DFT results

| formula | symmetry | system | theory | remark | result |
|---|---|---|---|---|---|
| Mn3Ir | P63/mmc | (10-10) surface, 8.9 Å film | PBEsol | doubtful | density of states within about 0.2 eV of the Fermi level 0.927 states/eV per atom |
| Li₄CaMgSi₂ | R3m, #160 | - | PET-OMat-S (machine-learned potential) | - | elastic constant C44 19.17 GPa; Poisson's ratio (Hill average) 0.225; longitudinal speed of sound in a polycrystal 6.020 km/s; transverse speed of sound in a polycrystal 3.584 km/s; elastic Debye temperature 443.2 K |
| YNi2B2C | I4/mmm | neutral B interstitial, 30-atom cell, from the pure elements | r2SCAN | doubtful: it includes the strain energy of another functional's geometry | defect formation energy 1.6 eV |
| BaAg₂SnSe₄ (010) surface | I222, #23 | 7.4 Å thick film | PBEsol | - | mean distance to the nearest neighbour 2.617 Å; distance between the film's outermost nuclei 6.823 Å; shortest distance between two atoms 2.509 Å |
| BaCaF2Cl2 | P4mm | S substituting for Cl (13-fold site), 25% S | PBEsol0 | - | calculated widest gap near the Fermi level 2.866 eV; calculated gap between filled and empty levels 2.332 eV; net spin moment of the cell 1 μB; largest spin moment on one atom 0.448 μB |
| Co2Pd | Immm | neutral Co-on-Pd antisite, 27-atom cell, Co-rich | PET-OMat-S (machine-learned potential) | - | defect formation energy 0.3 eV |
| PbCd4S5 | C2/m | (010) surface, 5.8 Å film | PBEsol | - | ionization energy 4.7 eV |
| BaPbTiSnO6 | F-43m | - | MACE-MPA-0 (machine-learned potential) | - | energy of formation -2.4 eV/atom |
| Ti₂MoAl (110) surface | Fm3̄m, #225 | 8.9 Å thick film | PBE | - | density of states within about 0.2 eV of the Fermi level 1.027 states/eV per atom |
| CuSnO2 | P4mm | sheet, 1 layer | rev-vdW-DF2 | doubtful | work function 5.3 eV |
| WNbSi₄ | C2/m, #12 | - | r2SCAN | - | density of states within about 0.4 eV of the Fermi level 0.254 states/eV per atom |
| 2H-LiNbS₂ (112̄0) surface | P6₃/mmc, #194 | 5.0 Å thick film | PBE | doubtful: it includes the strain energy of another functional's geometry | surface energy 1.4 J/m2 |